crystal  symmetry  system  theory  result  observed
Heusler Cu2HfAl  Fm-3m  -  DFT (PBEsol)  phonon-limited resistivity along the most conductive direction at room temperature 13.37 micro-ohm cm; resistivity anisotropy ρ_max/ρ_min 1.00; electron-phonon resistivity at 77 K in the Ziman approximation 2.53 micro-ohm cm; phonon-limited temperature coefficient of resistivity α (300 K) 0.35 % per K; Drude scattering time τ at room temperature 11.3 fs; plasma frequency (PBEsol) 5.70 eV  -
InI  Pm-3m  -  HSE06 hybrid DFT  theoretical smallest valence-to-conduction band separation at the same k-point 1.57 eV  -
Na4Mg5Se5Cl4  Pmn21  nonmagnetic calculation  r2SCAN meta-GGA  calculated density 2.64 g/cm^3; cohesive energy of the solid 3.41 eV atom⁻¹  -
β-NiH  -  -  DFT (PBEsol)  ρ(300 K) 4.2 micro-ohm cm  -
Cs2TeO3  P321  -  r2SCAN meta-GGA  optical dielectric constant 2.88  -
CsBe2Br3Cl2  C2  -  r2SCAN+rVV10  mean atomic volume 27.2 A^3/atom  -
GaSn8Ge  P1  -  r2SCAN meta-GGA  heat of formation 0.03 eV atom⁻¹  -
RhIn3  P42/mnm  -  r2SCAN meta-GGA  heat of formation -0.39 eV atom⁻¹  -
HgIn2Se4  P21/m  -  derived from a calculation of effective masses (r2SCAN on HSE06+D3's structure, without spin-orbit coupling)  r2SCAN mean in-plane electron effective mass m_e* 0.10 mₑ  -
ZnTi3Nb2O12  Cmmm  -  r2SCAN meta-GGA  calculated density 4.97 g/cm^3; signed distance to the hull of all other phases (positive above) 39 meV/atom; cohesive energy of the solid 6.42 eV atom⁻¹  -
KBF4  I-42m  -  r2SCAN meta-GGA  calculated density 2.27 g/cm^3; cohesive energy of the solid 4.99 eV atom⁻¹  KBF4 (orthorhombic, Pnma): density 2.498 g/cm³ (293 K)
KNbWO6  Ima2  -  HSE06 hybrid DFT  optical dielectric constant 3.90; lowest optical phonon frequency at Γ -37 cm-1; wavenumber of the highest vibrational mode at the Brillouin zone center with TO–LO splitting 1001 cm-1; maximum principal-axis Born charge Z* for Nb 10.89 e; maximum principal refractive index n_max 2.04  -
Y4CdCl12  C2/m  -  r2SCAN+rVV10  mean atomic volume 32.0 A^3/atom  -
AgGa2  Fm-3m  -  r2SCAN meta-GGA  calculated density 7.08 g/cm^3; signed distance to the hull of all other phases (positive above) 81 meV/atom; cohesive energy of the solid 2.77 eV atom⁻¹; D(E_F) 0.31 per eV per atom  -
Sc4Se5  I4/m  -  r2SCAN meta-GGA  theoretical energy gap 0.00 eV  -
NbMoOsPt  Pmm2  -  DFT-LDA  heat of formation -0.25 eV atom⁻¹  -
Li2CaHfS4  C2  -  r2SCANh  theoretical energy gap 2.99 eV  -
PbSO3  P21/m  -  r2SCAN meta-GGA  m_h* along the heaviest direction 5.119 mₑ; energy separation to the next band at the valence band maximum 0.44 eV; mean effective mass m* of the heavier charge carrier 1.93 mₑ; ⟨m*⟩(heavier carrier)/⟨m*⟩(lighter carrier) 2.54  -
RbPtSb  P21/c  -  r2SCAN+rVV10  calculated density 7.28 g/cm^3; signed distance to the hull of all other phases (positive above) -45 meV/atom; cohesive energy of the solid 3.79 eV atom⁻¹; D(E_F) 0.26 per eV per atom  -
LiCoSi  P4/nmm  -  r2SCAN meta-GGA  D(E_F) 0.25 per eV per atom  -
MoP2  C2/m  -  r2SCAN+rVV10  current spin polarization (I_maj − I_min)/(I_maj + I_min) 0.0 %; rms Fermi velocity 4.27 10⁵ m/s; lowest plasma frequency ω_p along any direction 1.83 eV; bulk resistivity times mean free path, ρ_0λ 32.2 10⁻¹⁶ Ω m²; best-axis resistivity scaling figure of merit ρ_0 × λ 17.8 10⁻¹⁶ Ω m²; resistivity × electron MFP, worst axis 56.0 10⁻¹⁶ Ω m²  -
PbSnF4  R-3m  -  the Bethe-Salpeter equation (on r2SCAN's bands)  BSE binding energy of the lowest singlet exciton 0.610 eV; energy offset ΔE of the lowest optically bright exciton from the lowest singlet state 0.000 meV; total oscillator strength density of the lowest-lying bright exciton 3.40 per nm³; polarization-maximized oscillator strength of the lowest bright excitonic transition 5.1 per nm³; E(S_1) − E(T_1) 743.3 meV  -
Cu2InGaO4  R-3m  -  HSE06 hybrid DFT  theoretical energy gap 1.88 eV  -
LaRh2Si2N  I4/mmm  -  DFT (PBEsol)  clean-limit coherence length 284 nm; electron–phonon coupling constant times mean square phonon energy 385 meV²; relative width of the superconducting gap distribution on the Fermi surface 83 %; defect-free London length λ_L 57 nm; logarithmic average phonon frequency ω_log 19.1 meV  -
LuTaO4  I41/a  -  r2SCAN+rVV10  net spin moment 0.00 μB per atom  -
KTh2N3  Immm  -  DFT (PBEsol)  calculated density 8.51 g/cm^3  -
La2Ir2I  R-3m  -  r2SCAN+rVV10  heat of formation -1.09 eV atom⁻¹  -
LiHf2Re  Fm-3m  -  anisotropic Eliashberg theory in PBEsol  critical temperature within the anisotropic Migdal–Eliashberg formalism 0.6 K  -
LiPdH2  I41/amd  -  r2SCAN meta-GGA  heat of formation -0.39 eV atom⁻¹  -
CaPtAs  P63/mmc  -  DFT (PBEsol)  isochoric thermal pressure coefficient γ_V at room temperature calculated with PBEsol 2.52 MPa/K  -
NaCo2AuO4  P-6m2  temperature: 300  Boltzmann equation in r2SCAN+U  κ_l,avg (300 K, phonon BTE, r2SCAN+U) 39.45 W m-1 K-1  -
CaY5P4  P-3m1  -  DFT (PBEsol)  net spin moment 0.00 μB per atom  -